Computed values

| compound | case | method | remark | result |
|---|---|---|---|---|
| fluorinated (-111) facet of m-HfO<sub>2</sub> (θ_F = 18.3 nm⁻²) | surface F atom (bonded to 2 Hf; 0.3 Å below the adsorbate-free surface's top heavy atom; one of 3 alike) beside intact adsorbed SiMe3(NMe2), adsorption density 0.76 nm⁻² | r²SCAN on r²SCAN+rVV10 geometries | the surface is metastable, as it has a lower form; a bond of the surface opens | initial-state Bader charge of F (no core hole) -0.74 e; F Bader charge (core-hole state, incl. hole charge) 0.00 e; CLS_max − CLS_min for F 1s over like atoms (initial state) 0.42 eV |
| bare Ru(0001) surface | reaction HfI4 → HfI3* + I* at a full inhibitor layer of trimethoxy(propyl)silane (bound by Si(nPr)(OMe)3 → SiC6H15O3* + ½ H2; 1.9 per nm²), 1.57 nm² supercell, gas pressure 10 Pa | transition-state theory on rev-vdW-DF2//r²SCAN+rVV10 | not checked against measurements; from a constrained structure, not a true saddle; the inhibitors move aside, over an unknown barrier; the top may be a constrained point on the way into the layer; with estimated vibrations | log10 of the rate constant from the adsorbed state in s⁻¹ at 250 °C 11.8; decadic logarithm of the reaction probability per incident molecule at 250 °C -1.2 |